Computed values

compound, symmetry, functional, remark, result
C16H17NO5S, P-1, r²SCAN+rVV10, -, E(VB) − E(VB−1) 0.12 eV
RhPtZnGa, F-43m, r2SCAN meta-GGA, -, Re ε_r at 633 nm wavelength -1.2; imaginary dielectric function ε_2(633 nm) 15
IrPd2Al3, P4/mmm, r2SCAN meta-GGA, -, Fermi-level density of states 0.24 per eV per atom
VFeCoGe, F-43m, r2SCAN meta-GGA, -, volume-normalized absorption cross section of a small nanosphere in water (400–700 nm) 7.9 μm²/μm³; volume-normalized absorption cross section of a small nanosphere in water (700–1350 nm) 1.7 μm²/μm³
VCoGa5, P4/mmm, r2SCAN meta-GGA, -, resistivity–mean free path product along the worst axis 26.9 ×10⁻¹⁶ Ω m²
YAlSe3, Cm, HSE06 hybrid DFT, -, theoretical energy band gap 2.03 eV
CsHgAlF6, Imma, r2SCAN meta-GGA, -, per-atom electron population of the occupied Cs(5p) states 6.0; occupied Cs 5p band center relative to the valence band maximum -5.05 eV; per-atom electron population of the occupied Hg(5d) states 9.9; occupied Hg 5d band center relative to the valence band maximum -3.74 eV; per-atom electron population of the occupied Al(3p) states 0.5; occupied Al 3p band center relative to the valence band maximum -4.20 eV
Ca2MnTiO6, I4/m, r²SCAN+U, -, theoretical E_g^dir 1.89 eV
Na9U3Si4O20F2, P2/m, r²SCAN+U, -, electric field gradient (EFG) V_zz at silicon nuclei 2.58 ×10²¹ V/m²; quadrupole asymmetry parameter for silicon 0.52; electric field gradient (EFG) V_zz at fluorine nuclei 1.95 ×10²¹ V/m²; quadrupole asymmetry parameter for fluorine 0.14
Ba2ZrIrO6, Fm-3m, r2SCAN meta-GGA, -, absorptive part of the interband relative permittivity at 3 eV 1.6; absorptive part of the interband relative permittivity at 5 eV 2.3
Ni2MnTe6, C2/m, r²SCAN+rVV10, -, per-atom electron population of the occupied Te(5p) states 4.3; DOS-weighted average of E − E_F over occupied Te 5p states -3.27 eV
SrPt2Ga4, Pnma, r2SCAN meta-GGA, -, E_f -0.73 eV/atom
SrCa8Bi6, R-3, r²SCAN+rVV10, -, distance to the convex hull 22 meV per atom; cohesive energy 3.37 eV/atom; density ρ 5.12 g/cm^3; ΔH_f (incl. SOC) -1.020 eV/atom
CaMn2C2, I4/mmm, r2SCAN meta-GGA, -, theoretical energy band gap 0.00 eV
YNb2Ir2, I4/mmm, r2SCAN meta-GGA, -, absorptive part of the interband relative permittivity at 0.5 eV 30; absorptive part of the interband relative permittivity at 0.75 eV 26; absorptive part of the interband relative permittivity at 1 eV 23; absorptive part of the interband relative permittivity at 1.25 eV 18; absorptive part of the interband relative permittivity at 1.5 eV 18; absorptive part of the interband relative permittivity at 2 eV 18
Mg3In2Sn4, C2/m, r2SCAN meta-GGA, -, L* value 93; a* coordinate in CIELAB color space 0.00; CIE b* -1; C* value in CIELAB color space 1
KBeAs, P-6m2, r2SCAN meta-GGA, -, incompressibility 43 GPa
ScSnO2, R-3m, r2SCAN meta-GGA, -, mean Bader charge on scandium atoms 2.08 e; mean Bader charge on tin atoms 0.68 e; mean Bader charge on oxygen atoms -1.38 e
C12H6Cl2N4O5, P-1, r²SCAN+rVV10 shifted to the HSE06 gap, -, n(0) 1.90; high-frequency dielectric constant 3.60; n(589 nm) 2.01; long-wavelength Δn 0.595; 589 nm birefringence 0.751; Abbe number V_d 8.1
Cs2Au3Tl, Pmma, r2SCAN meta-GGA, -, per-atom electron population of the occupied Tl(6p) states 2.1; DOS-weighted average of E − E_F over occupied Tl 6p states -1.98 eV
Cr6AlGe, Pm-3, r2SCAN meta-GGA, -, quadrupole asymmetry parameter for germanium 0.00; modulus of the germanium nuclear quadrupole coupling e²Qq/h 3.40 MHz; position of the highest-frequency peak in the germanium NQR spectrum 0.566 MHz
Na2Ni2CoO6, C2/m, r²SCAN+U, -, distance to the convex hull 24 meV per atom; density ρ 4.61 g/cm^3
Sr3Ni2Sb4, C2/m, r²SCAN+rVV10, -, elastic stiffness C44 32.1 GPa; elastic stiffness C55 33.6 GPa; elastic stiffness C66 25.2 GPa; elastic stiffness C15 -11.4 GPa; elastic stiffness C25 -8.7 GPa; elastic stiffness C35 -12.2 GPa
La2PdPt4As3, P-4m2, r2SCAN meta-GGA, -, R(450 nm) 43 %; R(550 nm) 47 %; R(633 nm) 47 %; R(650 nm) 48 %
Rb2Au2TiS4, P42/mcm, r²SCAN+rVV10, -, electric field gradient (EFG) V_zz at rubidium nuclei -1.68 ×10²¹ V/m²; quadrupole asymmetry parameter for rubidium 0.32; modulus of the rubidium nuclear quadrupole coupling e²Qq/h 5.41 MHz; position of the highest-frequency peak in the rubidium NQR spectrum 2.75 MHz; electric field gradient (EFG) V_zz at titanium nuclei -1.04 ×10²¹ V/m²; quadrupole asymmetry parameter for titanium 0.00
La5Ir19P12, P-62m, r2SCAN meta-GGA, "metallic, and in good metals electrons carry most of the heat", K/G 2.78; speed of sound (longitudinal) 4.83 km s⁻¹; transverse sound velocity 2.38 km s⁻¹; mean sound speed 2.67 km s⁻¹; θ_Debye 317 K; minimal lattice thermal conductivity (k_min) 0.85 W/m-K
MgRh2Ir, Cmmm, r2SCAN meta-GGA, -, E_f -0.26 eV/atom
HfNb2Te4Se2, P3m1, r²SCAN+rVV10, -, "plasma energy ħω_p 1.02 eV; Fermi-surface rms average of v_F 2.33 ×10⁵ m/s; resistivity–mean free path product (ρλ) 118 ×10⁻¹⁶ Ω m²; ħω_p,min 0.44 eV; maximum plasma frequency 1.21 eV; electrical resistivity times electron mean free path (ρ·λ) for transport along the best axis 85.6 ×10⁻¹⁶ Ω m²"
Li3Nd2PmSe6, C2/m, r²SCAN shifted to the HSE06 gap, -, "n(589 nm, E ⊥ ab) 2.61; refractive index n along [100] at λ = 589 nm 2.75; refractive index for 589 nm light polarised parallel to the b-axis 2.75"
CsCdAsBr6, P312, r²SCAN+rVV10, -, m_n* parallel to the (001) plane 2.2 m0; m_e* along c 2.3 m0
HfTi3Ta, P-1, r2SCAN meta-GGA, -, average volume per atom 18.6 Å3/atom
Na3PrTm2S6, C2/m, r2SCAN meta-GGA, 4f levels left out, distance to the convex hull 9 meV per atom; density ρ 4.47 g/cm^3